Simulation summary

Q: What does DFT (PBEsol) give for MgScY (I4mm, #107)?
A: The bulk modulus B is 45 GPa.

Q: What does r2SCAN meta-GGA give for ZrGaAl2 (I4/mmm) (at 20 GPa)?
A: The electronic density of states near the Fermi level (within about 0.2 eV) is 0.270 states/eV per atom and the mean magnitude of the group velocity on the Fermi surface is 7.322 10⁵ m/s.